Computed values

| Formula | System | Theory | Remark | 0 K thermochemical limit for the reaction [eV] |
|---|---|---|---|---|
| gas-phase dissociative ionization e⁻ + Si(OMe)2(OtBu) → Si(OMe)(OtBu) + OCH3⁺ (rearranged) + 2 e⁻ | - | B2GP-PLYP-D3(BJ)//ωB97X-D3(BJ) | not checked against measurements | 10.05 |
| electron-induced ion-pair dissociation of gaseous Nb(SiH₃)Cl₄ into SiH₃⁺ and NbCl₄⁻ | - | r2SCAN-D4//ωB97X-D3(BJ) | not checked against measurements | 7.29 |
| gas-phase dissociative electron attachment e⁻ + WF6(NMe3) → WF5(NMe3)⁻ + F | - | B2GP-PLYP-D3(BJ)//ωB97X-D3(BJ) | not checked against measurements | 2.11 |
| gas-phase dissociative ionization e⁻ + AlMe2(NHMe) → AlMe2 + NHMe⁺ (rearranged) + 2 e⁻ | - | PBE0-D3(BJ)//ωB97X-D3(BJ) | not checked against measurements | 10.22 |
| gas-phase dissociative ionization e⁻ + GaMe2(NH2) → GaMe(NH2)⁺ + CH3 + 2 e⁻ | - | r2SCAN-D4//ωB97X-D3(BJ) | not checked against measurements | 9.40 |
| gas-phase dissociative ionization e⁻ + ZnMe(vinyl) → Zn(vinyl) + CH3⁺ + 2 e⁻ | - | B2GP-PLYP-D3(BJ)//ωB97X-D3(BJ) | not checked against measurements | 12.90 |
| the gas-phase dissociative electron attachment e⁻ + InH3(AsH3) → InH3⁻ + AsH3 | - | CCSD(T)//ωB97X-D3(BJ) | not checked against measurements | -0.26 |
| gas-phase ionizing electron–RuH₂Cl collision yielding Cl + RuH₂⁺ + 2e with the ion in a rearranged structure | - | r2SCAN-D4//ωB97X-D3(BJ) | not checked against measurements; a species has a lower, rearranged form | 11.25 |
| polar dissociation of an isolated AsH(NH₂) molecule to AsH⁺ and NH₂⁻ by electron impact | - | ωB97M-V//ωB97X-D3(BJ) | not checked against measurements | 11.52 |
| gas-phase DEA reaction SiFClI₂ + e⁻ → SiClI₂⁻ + F | - | PBE0-D3(BJ)//ωB97X-D3(BJ) | not checked against measurements | 2.97 |
| polar dissociation of an isolated WO(NH₂) molecule to WO⁺ and NH₂⁻ by electron impact | - | r2SCAN-D4//ωB97X-D3(BJ) | not checked against measurements | 11.31 |
| gas-phase dissociative electron attachment e⁻ + AsH2(OiPr) → AsH2 + OiPr⁻ | - | PBE0-D3(BJ)//ωB97X-D3(BJ) | not checked against measurements | 1.09 |
| the gas-phase dissociative ionization e⁻ + ZnEt2(OMe2) → ZnEt(OMe2)⁺ + C2H5 + 2 e⁻ | - | PBE0-D3(BJ)//ωB97X-D3(BJ) | not checked against measurements | 7.91 |
| the gas-phase ion-pair formation e⁻ + HI → I⁺ + H⁻ + e⁻ | - | PBE0-D3(BJ)//ωB97X-D3(BJ) | not checked against measurements | 12.71 |
| gas-phase dissociative electron attachment e⁻ + EtNH2 → C2H5⁻ + NH2 | parent molecule: ethylamine | CCSD(T)//ωB97X-D3(BJ) | not checked against measurements | 3.79 |
| electron-induced heterolytic cleavage HNC → CN⁻ + H⁺ in the gas phase | parent molecule: hydrogen isocyanide | B2GP-PLYP-D3(BJ)//ωB97X-D3(BJ) | not checked against measurements | 14.43 |